First-principles data

Compound; Space group; System; Method; Remark; Result
a-InGaO (In:Ga = 1:5); -; "In atom (bonded to 6 O; 2.88 Å from the defect) at an O vacancy (charge +2; the missing O was bonded to 2 In and 2 Ga; nearest metals Ga at 1.7 Å, Ga at 2.2 Å, In at 2.5 Å, In at 2.9 Å and Ga at 3.1 Å)"; HSE06 on r²SCAN geometries; "such values missed their lab check, which had only other elements; a learned potential made the glass; includes a lasting rearrangement of the glass"; quadrupole coupling C_Q of ¹¹⁵In -138 MHz
zinc-blende ZnSe; F-43m; vacancy on Se's site, charge +2; r2SCAN; "a lower structure may have been missed; this charge state may not be the stable one"; distance from the vacant site to Zn (the 4 nearest Zn) 3.07 Å
Cu2O; Pn-3m; Cl on O's site next to Cl on O's site, in its lowest form at each charge; HSE06; "the supercell may bias an open shell's anisotropy; not checked against measurements"; "transition level above the valence band top at a hydrostatic volume change of -1.5% (+1/0) 0.785 eV; transition level above the valence band top at -2% biaxial strain in the (001) plane in the most favourable orientation (+1/0) 0.828 eV; transition level above the valence band top at -1% strain under uniaxial stress along [110] in the most favourable orientation (+1/0) 0.947 eV; transition level above the valence band top at +1% strain under uniaxial stress along [110] in the most favourable orientation (+1/0) 0.991 eV"
wurtzite GaN; P63mc; Be on Ga's site next to a vacancy of N, charge 0, atom: N with 1 Be at 1.70 Å and 3 Ga at 1.95 to 1.97 Å, 1.7 Å from the defect; PBEsol ΔSCF on r²SCAN geometries; such values missed their lab check; core-level N 1s binding-energy shift (relative to the perfect crystal) -0.24 eV
wurtzite zinc oxide; P6_3mc; complex formed by a Cu substitutional on Zn and a Mg substitutional on Zn (Cu(Zn)–Mg(Zn)), charge +1, spin 1, about C1 symmetry, nucleus: Zn with 4 O at 1.95 to 2.04 Å, 3.29 Å from the atom with the most spin; r²SCAN on HSE06 geometries; -; "quadrupole coupling eQVzz/h of ⁶⁷Zn 9.89 MHz; net spin on the atom (in its Voronoi cell) 0.007 electrons"
wurtzite AlN; P63mc; Li on Al's site next to Ti on Al's site, charge -2, spin 1/2, about Cs symmetry, nucleus: Ti with 4 N at 1.86 to 2.16 Å, part of the defect and with the most spin; HSE06; "transition-metal guests' couplings missed their lab check; the orbital term is left out, and may be large"; axial ⁴⁷Ti hyperfine coupling b (A∥ = a + 2b) 15.9 MHz
SiO2(101) (α-cristobalite, single SiOH: 4.9 nm⁻²); -; "C atom (in C2H6Al; bonded to 2 H, C and Al) of the adsorbed product of the step O-AlEt2* → O-AlHEt* + CH2=CH2 (earlier: AlEt3 monomer binds at O-H and loses Et as C2H6), θ = 0.61 nm⁻²"; r²SCAN+rVV10; the product may have lower forms; "bond length C-H 1.10 Å; bond length C-C 1.54 Å; bond length C-Al 1.96 Å; height above the adsorbate-free surface's top heavy atom 2.2 Å"
platinum; Fm-3m; freestanding 0.68 nm (111) film, 3 atomic planes, ordered array of 7.5 H adatoms per nm² on the upper surface; r²SCAN on rescaled PBEsol geometries; -; density of states at the Fermi level (per atom of the conductor) 1.48 states/(eV atom)
disilicon dinitride oxide; Cmc2_1; complex formed by a B substitutional on Si and N on the O site (B(Si)–N(O)), charge -1, spin 1/2, about C1 symmetry, nucleus: Si with 4 N at 1.69 to 1.75 Å, 1.69 Å from the atom with the most spin; DD-PBE0 on HSE06 geometries; the isotropic part lacks core polarization; "isotropic ²⁹Si hyperfine coupling a 39.6 MHz; axial ²⁹Si hyperfine coupling b (A∥ = a + 2b) -1.69 MHz"
O vacancy close to the o-HfO2(100)/a-Al2O3 heterointerface; -; interface 1, depth 4.2 Å into a-Al2O3, 3 aluminum neighbors; r2SCAN; "one site in one model; shallow levels aren't counted; a lower structure may be missing"; "stable charge with the Fermi level at the VBM of orthorhombic HfO2 2 e; stable charge with the Fermi level at the CBM of orthorhombic HfO2 0.00 e"
magnesium aluminate spinel; Fd-3m; Gd substitutional on Mg (Gd(Mg)), dopant-favourable growth limit, (Δμ_Gd, Δμ_Mg) = (-1.64, -0.8) eV with respect to the elements; r²SCAN with HSE06 band edges; "the guest's 4f shell is frozen; not checked against measurements"; "formation energy with Fermi level at valence band top (charge +1) -2.80 eV; formation energy with Fermi level at valence band top (charge -1) 12.00 eV; formation energy with Fermi level in mid gap 0.79 eV"
amorphous indium gallium zinc oxide with an atomic ratio of In:Ga:Zn = 5:1:3; -; "O vacancy holding one H (charge -1; with two electrons trapped on metals)"; r2SCAN; "not checked against measurements; a learned potential made the glass; with the core hole its sign may differ; most sites may ionize in a larger cell; most sites are probably less stable than at charge +1"; scatter (1σ) of the initial-state O 1s binding-energy shift (among 18 sites, each averaged over the O within 4 Å of the defect, relative to the same atoms without it) 0.08 eV
silicon carbodiimide nitride; Aea2; Ru interstitial (Ru(i)); r²SCAN with HSE06 band edges; a lower state may be missing; "zero phonon line (electron capture at charge +1) 3.40 eV; relaxation energy (electron capture at charge +1) 1.07 eV; mean phonon energy (electron capture at charge +1) 77 meV; lower bound on the Huang Rhys factor (electron capture at charge +1) 13.9; classical barrier to nonradiative capture (electron capture at charge +1) 1.27 eV; emission width at 300 K (electron capture at charge +1) 0.71 eV"
bare Mo(110); -; "surface Mo atom (bonded to 10 Mo, and to Zn of the adsorbate; level with the adsorbate-free surface's top heavy atom; one of 3 alike) beside reacted ZnMe2 (split into CH3Zn (on Mo) and CH3 (on Mo)), coverage 0.89 per nm²"; r²SCAN on r²SCAN+rVV10 geometries; other products may be lower; "Bader charge of Mo (ground state) -0.05 e; Bader charge of Mo (with the core hole, counting its charge) -0.50 e; range of the initial-state Mo 3d5/2 shifts over the like atoms (highest less lowest) 0.10 eV"
the transition state of the gas-phase ligand exchange WH(CH3)5 + SiH4 → WH2(CH3)4 + SiH3CH3; -; singlet path; ωB97X-D3(BJ); -; "magnitude of the imaginary frequency 220 cm-1; W-Si distance (additional bond between the two reactants) 2.92 Å; W-Si Mayer bond order (additional bond between the two reactants) 0.34; H-Si distance (additional bond between the two reactants) 1.85 Å; H-Si Mayer bond order (additional bond between the two reactants) 0.20; total Hirshfeld charge on the first reactant's atoms 0.08 e"
alpha-quartz germanium dioxide; P3_121; complex formed by a P substitutional on Ge and an Y substitutional on Ge (P(Ge)–Y(Ge)), charge 0, C1 symmetry, local vibrational mode: the 8th highest of 9, mostly of atoms other than the defect's P, in a phonon gap; r2SCAN; its lab check passed, but had no case like this; "harmonic wavenumber 383 cm-1; harmonic wavenumber (¹⁸O in place of ¹⁶O at an O 1.49 Å from the defect's P) 374 cm-1"
TiC; Fm-3m; Cd on C's site; r2SCAN; -; "Bader charge of Cd -0.19 e; magnetic moment of Cd 0 μB; relaxation volume 16.6 Å³; shortest Cd-Ti distance 2.46 Å; shortest Cd-C distance 3.06 Å"
bare (110) face of In0.5Ga0.5As; -; Cl atom (bonded to As of the surface) of reacted Cl2 (split into Cl (on In) and Cl (on As)), θ = 0.69 nm⁻²; PBEsol ΔSCF on r²SCAN+rVV10 geometries; "not checked against measurements; the alloy is an ordered stand-in; other products may be lower"; core-level Cl 2p3/2 binding-energy shift (relative to Cl bonded to Cl in gaseous Cl2) -4.43 eV
gas-phase oxidative addition of NH3 to the rhodium complex Rh(hfac)(CO)2, yielding RhH(hfac)(NH2)(CO)2; -; hfac: hexafluoroacetylacetonate; ωB97M-V//ωB97X-D3(BJ); -; "Eckart tunneling factor at the highest transition state (100 °C) 2.2; Eckart tunneling factor at the highest transition state (200 °C) 1.6; Eckart tunneling factor at the highest transition state (300 °C) 1.4; Eckart tunneling factor at the highest transition state (400 °C) 1.3"
ZB gallium arsenide; -; complex formed by a Sn substitutional on Ga and an As monovacancy (Sn(Ga)–V(As)), charge +1, spin 1/2, about Cs symmetry, nucleus: As with 4 Ga at 2.44 to 2.48 Å, 2.48 Å from the atom with the most spin, mean of 2 alike; PBEsol on HSE06 geometries; this charge is never the stable one; net spin on the atom (in its Voronoi cell) 0.054 electrons
a-InGaZnO4 (low density, 5.53 g/cc); -; "O atom (bonded to 4 In; 3.35 Å from the defect) at an O vacancy with one H 2.7 Å away (charge -1; as H on metal; the missing O was bonded to 2 In and 1 Zn; the metals nearest to the vacant site are Zn at 1.7 Å, In at 1.7 Å, In at 2.3 Å, Zn at 3.2 Å and In at 3.3 Å)"; r2SCAN; "such values missed their lab check; a learned potential made the glass; metals trap two of the electrons, and in HSE06 such forms are almost never as stable as charge +1"; "quadrupole coupling C_Q of ¹⁷O -1.89 MHz; field-gradient asymmetry η 0.42"
a-HfO2 with 6.7 F/nm²; -; ligand transfer F* + Al(CH3)3 → CH3* + AlF(CH3)2, which hands CH3 to a top Hf atom (originally bonded to 5 F and 1 O), A = 1.19 nm² per surface cell; RPBE//r²SCAN+rVV10; "r2SCAN+rVV10 missed its lab check on barriers; a higher saddle may lie on the way; a lower path may exist; a more strongly bound state lies off this path; one patch of a glass that a learned potential made; the surface is metastable, as it has a lower form"; overall barrier (largest rise from any state to a later one, desorption included) 1.21 eV
amorphous indium gallium zinc oxide with an atomic ratio of In:Ga:Zn = 2:1:1; -; "Zn atom (bonded to 4 O; 3.44 Å from the defect) at an O vacancy with one H 3.1 Å away (charge -1; as H on metal; the missing O was bonded to 1 Ga and 2 Zn; the metals nearest to the vacant site are Zn at 1.6 Å, Ga at 1.6 Å, Zn at 2.2 Å, Zn at 2.6 Å and In at 3.3 Å)"; r2SCAN; "not checked against measurements; a learned potential made the glass; the structure isn't a minimum in HSE06; it may ionize in a larger cell; metals trap two of the electrons, and in HSE06 such forms are almost never as stable as charge +1; without the cell's charged background, about 0.2 eV higher per unit of positive charge; with the core hole its sign may differ"; "initial-state Zn 1s binding-energy shift (relative to its element's mean in the defect-free film) -0.33 eV; initial-state Zn 1s binding-energy shift (relative to the same atom without the defect) 0.03 eV"
zircon-type hafnium silicate; -; complex formed by Si on the Hf site and a Hf monovacancy (Si(Hf)–V(Hf)), most stable geometry for each charge state; DD-r²SCAN; "the supercell may bias an open shell's anisotropy; not checked against measurements"; "slope of the formation energy with tensile biaxial strain in the (001) plane (charge -1, Fermi level at the valence band top) 30 meV/%; slope of the formation energy with tensile strain under uniaxial stress along [100] (charge -1, Fermi level at the valence band top, minimum over orientations) -33 meV/%; slope of the formation energy with tensile strain under uniaxial stress along [100] (charge -1, Fermi level at the valence band top, maximum over orientations) 61 meV/%"